| Formula | Symmetry | System | Theory | Remark | Result |
|---|---|---|---|---|---|
| ZrO2: monoclinic ZrO2 with 2 H added, structure af5433 | - | - | r²SCAN | - | energy from the start -2.26 eV |
| AlCu2O4Sc | C2/m, No. 12 | - | r²SCAN | - | volume 11 Å³/atom |
| BaBi2 | Cmcm, No. 63 | - | r2SCAN+rVV10 | - | volume 37 Å³/atom |
| Be2Se5Zn3 | C2, No. 5 | - | HSE | - | formation energy -0.9 eV/atom |
| 120 nm grain size Cu–0.105% Zr with Σ5(310) CSL boundaries | - | - | PBE segregation energy in McLean's isotherm | - | solute left in the grains 0.009 at% |
| NSn3Th | R-3m, No. 166 | - | GGA-PBE | - | magnetic moment 0.0 μB/atom |
| Ni3Sb2Se2 | C2/m, No. 12 | - | r²SCAN | - | density 7.66 g/cm³; energy above competing phases 46 meV/atom; cohesive energy 3.71 eV/atom; states at Fermi level 0.60 per eV per atom |
| Ga2MgNi | Cmcm, No. 63 | (0 2 1) surface, no spin | r²SCAN | - | surface energy 1.2 J/m2 |
| SrZn | Pnma, No. 62 | - | r²SCAN | - | density 4.04 g/cm³; cohesive energy 1.83 eV/atom |
| BeCdSe6Si2 | C222, No. 21 | - | r2SCAN+rVV10 | - | formation energy -0.6 eV/atom |
| scandium aluminate | R3c, No. 161 | - | DD-r2SCANH | - | computed band gap 7.9 eV |
| Pb2MgMoO6 | R3 | - | r²SCAN | - | density 8.21 g/cm³; energy above competing phases 50 meV/atom; cohesive energy 4.98 eV/atom |
| Ca4Bi2Se | I-42d | - | HSE | - | computed band gap 1.4 eV |
| Al3P2S2Tl | P3m1, No. 156 | - | rev-vdW-DF2 | - | density 3.70 g/cm³; energy above competing phases 121 meV/atom |
| Cs2GeLi2O4 | P-1, No. 2 | - | r²SCAN | - | formation energy -2.0 eV/atom |
| AsMgPd | F-43m, No. 216 | - | r²SCAN | - | density 6.21 g/cm³; cohesive energy 3.49 eV/atom; states at Fermi level 0.46 per eV per atom |
| Cu5SbTh | P2_1/m, No. 11 | - | r²SCAN | - | volume 17 Å³/atom |
| americium monoxide | P6_3mc, No. 186 | - | r²SCAN | - | formation energy -2.8 eV/atom |
| cesium nonachlorodibismuthate | R3m, No. 160 | - | r²SCAN | - | electronic permittivity by r2SCAN 3.19 |
| YAsS | P21/m | no spin | r²SCAN | - | volume 21 Å³/atom |
| CsAlSiO4 | F-43m | - | r²SCAN | - | formation energy -3.0 eV/atom |
| HO–Si(O)(O)–Si–CH3 surface dimer under +0.5% strain | - | - | VASP (PBE, half hole) | - | Si 2p shift of the left atom 2.80 eV; Si 2p shift of the right atom 0.53 eV |
| NbO(PO4) | P4/n | - | r2SCAN+rVV10 | - | density 4.10 g/cm³; cohesive energy 6.24 eV/atom |
| SiO2: α-quartz with 1 F, 2 Ge and 2 O added, and 2 Si removed, in charge state −1, structure 7eeeb1 | - | - | Our DFT code (PBEsol) | - | energy from the start -2.60 eV |
| H–Ge1Si1Ge3–H film at a strain of −2.5% and a sheet electron concentration of 1.5 × 10¹³ cm⁻² | - | - | Our DFT code (LDA, rigid bands) | - | Stark shift of the gap -113 meV |
| Al5Mn4Sn | P4/nmm, No. 129 | - | r²SCAN | - | formation energy -0.2 eV/atom |
| NV⁻ in strained 3C-SiC with ε = (+0.75, +0.75, +2)% | - | - | VASP (PBE, k-mesh) | - | zero-phonon line 0.9016 eV; Stark dipole along z -0.367 D |
| WS2 (dopant: Ta, doping density: 10^20.7/cm³, growth: 400 °C at anion share 0) | - | - | Our DFT code (r2SCAN) | - | log10 of the holes per cm³ 20.70; acceptor level 0.110 eV; supersaturation 0.241 eV |
| CsH3N4Si2 | P2_1, No. 4 | - | r2SCAN+rVV10 | - | formation energy -0.8 eV/atom |
| PbYF7 | P21 | - | r²SCAN | - | formation energy -3.1 eV/atom |
| C2CoSm | Amm2, No. 38 | - | r²SCAN | 4f moments left out | magnetic moment 0.0 μB/atom |
| Ga2SnS5 | Imm2 | - | r2SCAN+rVV10 | - | volume 23 Å³/atom |